r2SCAN on rescaled PBEsol geometries gives a free-standing 0.8 nm thick (110) film of CoAl (Pm-3m) (4 atomic layers) (remark: this method missed its lab check on elements' work functions) a work function of 4.92 eV.
r2SCAN+rVV10 gives initially bare TiN(100), after adsorbing 11.2 F per nm² (0.71 nm² cell) (remark: the slab may be too thin) a work function Φ of 7.29 eV and a work function change relative to the unmodified surface of 4.49 eV.